DFT results

* B3N2As [P3m1]: r2SCAN density of states within about 0.2 eV of the Fermi level 0.074 states/eV per atom